DFT results

Compound	System	Method	Remark	Formation energy relative to monoclinic P21/c bulk and gas-phase H₂O at 0 K [meV per cation]
a free-standing (001) film of 4 cation layers cut from monoclinic (P21/c) ZrO2	with 2 H2O taken up on each face per 27 Å² cell	r2SCAN+rVV10	not checked against measurements	-22.7